Q: What does a mean-field microkinetic model on rev-vdW-DF2 (worse than guessing on published processes) give for thermal ALD of Ru on Ru(10-11) cycling Ru(chd)(CO)3 (step 1), O3 (step 2) and H2 (step 3) (doses: 10 Pa for 2 s then 100 Pa for 10 s then 100 Pa for 10 s, with 5 s purges, chd: 1,3-cyclohexadiene) (remark: this model missed its lab check; the precursor already loosens a ligand as it lands; the model has no sink for the precursor's carbon, so any that stays limits growth; saturation is unsure, as dense layers rebuild the surface; rests on which adsorbates are assumed to crowd each other; the precursor may go on decomposing, so the real window may end far lower; the film may be impure; by-products leave only because the model's crowding weakens their binding)?
A: The lower limit of the ALD temperature window (scanned from 50 to 400 °C) is 50 °C.

Task: estimate the r2SCAN-D4//ωB97X-D3(BJ) result for the gas-phase dissociation Se(tBu)2 → Se(tBu) + tBu (remark: not checked against measurements).
Answer: dissociation energy at 0 K 2.10 eV

Task: estimate the r²SCAN result for cubic BN (F-43m) with Cd on 1.56% of the B sites (1.3×10²¹ cm⁻³) (periodic array of neutral dopants, at the undoped r2SCAN lattice, no spin-orbit coupling) (remark: not checked against measurements; the valence band edge is ill-defined).
Answer: calculated average energy above E_V of the second-lowest minority-spin defect band in the gap 0.75 eV, calculated second-lowest minority-spin in-gap impurity band bottom relative to the VBM 0.66 eV, calculated top of the second-lowest minority-spin impurity band in the band gap, measured from the valence-band maximum 0.85 eV, band filling of the second-lowest minority-channel impurity band inside the gap 51 %, share of the second-lowest minority-spin impurity band in the gap residing on Cd 20 % and contribution of the neighbors of Cd to the second-lowest minority-spin impurity band in the gap 42 %

Task: estimate the r2SCAN+rVV10 result for Nd-doped orthorhombic Pbcn HfO2 with 6.25% of cation sites doped and charge-compensating O vacancies on 1.56% of O sites (epitaxial constraint: polar phase (001), biaxial strain -2%, orientation of lowest energy for this phase, 1 SQS, Hf30Nd2O63).
Answer: crystal volume per cation-sublattice site 36.14 Å^3 and mean biaxial stress (tension positive) -3.0 GPa

Q: What does harmonic transition-state theory on rev-vdW-DF2 give for the dissociation of adsorbed SiH2Br2 to adsorbed SiH2Br and Br on Sc/Si-terminated ScSi(010) (unit cell with c < a < b) (remark: this method missed its lab check on barriers; a bond is so stretched that an adsorbate may be little more than its pieces; it probably has a faster way to split; no saddle was found on the path)?
A: The log10(k_rev/s⁻¹) at 300 °C, per site at unit coverages is 6.6.

Task: estimate the r2SCAN-D4//ωB97X-D3(BJ) result for the gas-phase dissociative ionization e⁻ + HfF(NMe2)2 → HfF(NMe2) + NMe2⁺ (rearranged) + 2 e⁻ (remark: not checked against measurements).
Answer: thermochemical threshold at 0 K 10.08 eV

Task: estimate the r²SCAN result for interstitial boron (B) at the coincident interface between Ru(0001) and B20 CoSi(001) (site: most stable interstitial, area per solute: 0.96 nm², matched surface cells: 5:15, rotation: 11.6°, Ru strain: 2.5% and -1.4%) (remark: not checked against measurements; an idealized interface, with no sites tried inside the Ru; r2SCAN probably overstates its magnetism; the host has moments that may be an artifact; the interface was relaxed in a higher electronic state).
Answer: energy of the segregated solute minus that of the solute at an interstitial site in bulk CoSi -2.74 eV

Q: What does r2SCAN+rVV10 on rescaled rev-vdW-DF2 geometries give for substitutional Sc at a site 3.8 Å below the Ir(100) surface (remark: the same calculation in rev-vdW-DF2 missed its lab check on pure metals; the real surface reconstructs, unlike this one)?
A: The formation energy of substitutional Sc on the Ir site (referenced to the elemental solids) is -2.08 eV.

Task: estimate the r2SCAN+rVV10 result for a 3-atom Mg cluster on hydroxylated α-Al2O3(0001), with 15.3 bridging OH per nm² (most stable cluster geometry obtained, surface reaction not included) (remark: this method missed its lab check; may include a change of the surface itself).
Answer: cluster binding energy per atom vs. separated adatoms on the surface (positive = bound) 0.27 eV, energy required to detach a single atom from the cluster onto the bare surface as an isolated adatom 0.87 eV, formation energy per atom relative to the bulk metal 1.02 eV and binding energy per atom relative to free atoms (positive = bound) 0.80 eV

Q: What does r²SCAN give for a Ga atom (with a share of the trapped electrons; neighbours O at 1.87, 2.08 and 2.11 Å; nearest metal In at 2.96 Å; 3.32 Å from the defect) at an O vacancy holding one H (charge -1; as H on metal; the missing O was bonded to 3 In and 1 Ga; nearest metals Ga at 1.9 Å, In at 2.4 Å, In at 2.6 Å, In at 2.7 Å and In at 3.1 Å) in a-InGaO (In:Ga = 1:1) (remark: a learned potential made the glass; it may ionize in a larger cell; metals trap two of the electrons, and in HSE06 such forms are almost never as stable as charge +1; includes a lasting rearrangement of the glass)?
A: The change in atomic-sphere s occupancy Δn_s (same atom, with the defect minus without) is 0.26.

Q: What does r2SCAN+rVV10 on rev-vdW-DF2 geometries give for an ordered monolayer of the sulfonic acid C10H5F17O3S (R-SO3H → RSO3* + H*, R = 1H,1H,2H,2H-perfluorodecyl, H* on a surface anion) on bare monoclinic HfO2(001) (3.79 molecules per nm², 1 per cell) (remark: this kind of calculation missed its lab check; such changes were mostly too negative; the surface may rebuild to a lower form)?
A: The WF shift vs. uncoated substrate (flat-band vacuum-level step) is 0.28 eV.

Task: estimate the r²SCAN result for trimolybdenum silicide [Pm-3n] (Cr3Si-type, uniaxial tension along [111], other stress components relaxed) (remark: this method missed its lab check).
Answer: ideal tensile strength σ_ideal at the first Cauchy stress maximum 32.8 GPa and σ_ideal/E 0.105

Q: What does r2SCAN+rVV10 give for the band of the O-H stretch of OH bonded to Si (mixed with the O-H stretch of weakly hydrogen-bonded OH bonded to Si; the lower in wavenumber of 2 such; one mode per cell) at the reacting site before the step La-O-H* + HfCl4 → La-O-HfCl3* + HCl (earlier: LaCp3 binds at O-H and loses Cp as CpH, then H2O replaces the grafted group's Cp with OH, releasing CpH (twice)) on OH-terminated α-cristobalite SiO2(101) with 4.9 single Si-OH groups per nm² (slab model with a cell area of 1.6 nm²) (remark: such values missed their lab check in r2SCAN+rVV10; other bonds also changed, which the equation doesn't show; rough for a hydrogen-bonded group)?
A: The band position with Morse anharmonic correction is 3572 cm-1.

Q: What does r2SCAN on r2SCAN+rVV10 geometries give for the reaction Mg-O + H2 → Mg-H + H-O of one molecule with one Mg-O bond in MgSiO3 glass (single 1.91 Å bond chosen for low E_TS, 5 O around the attacked Mg, 1 Si and 2 Mg around the leaving O, whose other bonds make 88° and 170° with this one) (remark: not checked against measurements; a learned potential made the glass; other bonds change too; the search is unsure in glasses with a metal)?
A: The reactant complex energy with respect to the isolated molecule and the empty glass is 0.01 eV.

Q: What does r²SCAN give for a Ga atom (with a share of the trapped electrons; neighbours O at 1.87, 1.91 and 1.93 Å; nearest metal Ga at 2.49 Å; 2.54 Å from the defect) at interstitial H (charge -1; as a hydroxyl; nearest metals Ga at 2.5 Å, Zn at 2.6 Å, Zn at 2.8 Å, Zn at 2.8 Å and Ga at 3.1 Å) in a-GaZnO (Ga:Zn = 1:1) (remark: not checked against measurements; a learned potential made the glass; metals trap two of the electrons; includes a lasting rearrangement of the glass; without the cell's charged background, about 0.2 eV higher per unit of positive charge; with the core hole its sign may differ)?
A: The Ga 1s binding energy shift in the initial-state approximation, relative to the Ga mean in the pristine film is -0.06 eV and the initial-state Ga 1s core-level binding energy shift relative to the same atom in the defect-free structure is 0.35 eV.

Q: What does r2SCAN molecular dynamics give for the recoil ejection of Zn from the surface of bare amorphous InGaZnO4 (kick along the outward normal to the Zn atom, which has 3 Zn-O bonds to the surface and lies 1.55 Å below the highest atom, 1.16 nm² cell at 0 K, one trajectory after a recoil of 11.84 eV) (remark: a learned potential made the glass)?
A: The peak pull-back force F_max(Zn) is 4.36 eV/Å, the upward shift of the zinc atom where the force is largest is 1.94 Å, the off-normal flight angle at the point of Zn escape is 9 degrees, the kinetic energy of Zn parallel to the surface at the moment of escape is 0.04 eV, the lattice kinetic energy as the departing Zn atom clears the slab is 1.65 eV and the largest displacement of any substrate atom when the zinc atom breaks free of the surface is 1.80 Å.

Task: estimate the PBE0-D3(BJ)//ωB97X-D3(BJ) result for the product complex of the gas-phase ligand exchange SnCl2 + GeH4 → SnHCl + GeH3Cl (singlet) (remark: not checked against measurements).
Answer: H − H(separated reactants) at 298 K 42.8 kJ mol⁻¹

Task: estimate the ωB97M-V/SMD//B3LYP-D4 result for the aqueous cleavage of the In-O bond of In(OH)2(H2O)-OSn(OH)3 (a cluster model of an oxide of In, Ga, Zn or Sn, such as IGZO or ITO) by H2O2 (keeping its O-O bond) (explicit solvation by 3 extra H2O, etchant conc. 1 M, alternate mechanism to the lowest found, via initial addition of the new ligand to the metal) (remark: this method missed its lab check; the metal has fewer neighbors than in many solids, so may react far more easily than its film; the metal may hold too few waters; ωB97M-V's barriers on metals are below measured ones; forms with a further bridge, which can be much lower, were left out).
Answer: largest free energy barrier at 25 °C measured from the reactants or any preceding minimum 57.3 kJ mol⁻¹

Task: estimate the CCSD(T)//ωB97X-D3(BJ) result for the gas-phase dissociative ionization e⁻ + SiPhCl2 → SiCl2 + Ph⁺ + 2 e⁻ (remark: not checked against measurements).
Answer: thermochemical threshold at 0 K 10.71 eV

Task: estimate the HSE06 on r2SCAN+rVV10 geometries result for an antiparallel bilayer of CdI2-type PbBr2 with AbC AcB stacking (bottom-up stacking notation, uppercase anions) (remark: not checked against measurements).
Answer: calculated E_g 3.6 eV

Q: What does rev-vdW-DF2//r2SCAN+rVV10 give for the reaction AsH3(g) → AsH2* + H* (dissociative adsorption; AsH2 goes to the Ge atom and H to the Sn atom) at the two atoms of one dimer (bare Ge and bare Sn) on H-terminated Ge(001)-(2×1) except at the reaction site (2.56 nm² simulation cell) (remark: r2SCAN+rVV10 missed its lab check on barriers; a lower path may exist)?
A: The forward reaction barrier from the adsorbed state is 0.83 eV, the ΔE‡ measured from the infinitely separated reactants is 0.19 eV and the energy barrier of the reverse step is 1.35 eV.

Task: estimate the HSE06 result for a complex of N replacing O and Al replacing Zr (N(O)–Al(Zr)) in ordered Hf0.5Zr0.5O2 [Pc] (polar orthorhombic phase, Hf and Zr in alternate (001) planes, charge +1, spin 1/2, on the O site with 1 Hf and 2 Zr at a mean 2.11 Å, about C1 symmetry, nucleus: Al with 4 O at 1.81 to 2.01 Å and 1 N at 1.93 Å, part of the defect, 1.93 Å from the atom with the most spin).
Answer: ²⁷Al C_Q -9.75 MHz, EFG asymmetry parameter η 0.46, spin density integrated over the atom's Voronoi cell -0.005 electrons, net s-electron spin within the atom's projector augmented-wave sphere -0.004 electrons and site-projected net spin of p character (PAW sphere) -0.004 electrons

Q: What does r²SCAN give for carbon substituting for aluminum near the interface of amorphous Al2O3 on amorphous InGa3Zn2O8 (0.6 Å from interface 1 in a-InGa3Zn2O8, coordinated by 5 O) (remark: one site in one model; shallow levels aren't counted)?
A: The stable charge state across the a-InGa3Zn2O8 band gap is 1 e.

Task: estimate the HSE06 result for a complex of a vacancy on the O sublattice and Ti replacing Ga (V(O)–Ti(Ga)) in beta-gallium sesquioxide (with the Ga site 6-coordinated by O (⟨d⟩ = 2.00 Å) and the O site 3-coordinated by Ga (⟨d⟩ = 1.87 Å), net spin moment 1 μ_B at q = +2, 0 μ_B at q = +1, q = +2 metastable) (remark: one charge is never the lowest (negative U); the pair isn't bound at some charges; such values missed their lab check).
Answer: PL FWHM (0 K, electron capture, initial charge +2) 0.53 eV

Task: estimate the r2SCAN+rVV10 on r2SCAN geometries result for an Ag atom inserted into amorphous Al3O3N (lowest-energy site per supercell, averaged over supercells) (remark: not checked against measurements; a learned potential made the glass; charge or spin leaves the guest in some cells).
Answer: charge-state transition level (2+/+) referenced to the VBM 0.31 eV

Task: estimate the ωB97M-V//ωB97X-D3(BJ) result for MoI4 + N2H4 → Mo(NH2)2I4 (gas phase, oxidative addition) (remark: this method missed its lab check on activation energies; DFT didn't confirm the whole path; spin-contaminated).
Answer: enthalpy change at 298 K from the separated reactants to the singlet activated complex of step 1 of 2 -12.2 kJ mol⁻¹

Q: What does HSE06 ΔSCF on r2SCAN geometries give for N on O's site next to P on Si's site in ZrSiO4 [I41/amd] (charge -2, atom: P with 1 N at 1.57 Å, 2 O at 1.63 Å and 1 Si at 2.30 Å, part of the defect) (remark: such values missed their lab check, which had only other elements)?
A: The P 2p core-level binding energy shift relative to substitutional P on the Si site in charge state +1 is -4.03 eV.

Q: What does HSE06 (relaxed in HSE06) give for H interstitial in 4:1:1 (In:Sn:Zn) amorphous In-Sn-Zn oxide (sample average) (remark: a learned potential made the glass; not checked against measurements; the RPA puts such levels lower in energy)?
A: The position of the (+1/-1) defect level below the bottom of the conduction band (energetically most favourable site for each charge, hydride centres only at -1) is -1.32 eV.

Task: estimate the B3LYP-D4/C-PCM result for the wet-etch intermediate for aqueous NH3-aided hydrolytic cleavage of the Si-O bond in Si(OH)F2-OSi(OH)3, a cluster model of SiO2 (3 further explicit waters, etchant at 1 mol/L, associative path; at this point: adduct).
Answer: internuclear distance of the scissile Si–O bond to the leaving group 1.662 Å

Task: estimate the HSE06-D3(BJ)//r2SCAN+rVV10 with a ωB97M-V cluster correction result for the reaction SnCl3* + H* → SnCl2* + HCl(g) (elimination from an adsorbed fragment; the group's Cl leaves with the other site's H) at the two atoms of one dimer (Ge-SnCl3 and Ge-H) on H-terminated Ge(001)-(2×1) except at the reaction site (2.56 nm² simulation cell) (remark: not checked against measurements; the path's product lies well above the lowest; the surface rearranged as it relaxed).
Answer: energy change of reaction, final state = separated products 2.25 eV, energy change of reaction up to the adsorbed products 2.01 eV and desorption energy of the gas-phase product 0.23 eV

Task: estimate the HSE06 ΔSCF on r2SCAN+rVV10 geometries result for a P atom (bonded to 3 H, and to Ga of the surface) of intact adsorbed PH3 on clean In0.5Ga0.5As(110) (coverage 0.69 × 10¹⁴ cm⁻²) (remark: not checked against measurements; the alloy is an ordered stand-in).
Answer: P 2p3/2 binding energy shift relative to P bonded to 3 H in gas-phase PH3 -0.78 eV

Q: What does optB88-vdW//rev-vdW-DF2 give for Rh(C5H5)(cyclo[CH2CH2CHCHCH2CHCHCH]) on Rh(100) (remark: the same calculation in rev-vdW-DF2 missed its lab check; an adsorbate's ring lies on the surface, and has nearly left its metal)?
A: The E_f [reference phases: Rh(s), CH4(g), H2(g)] is 10.89 eV.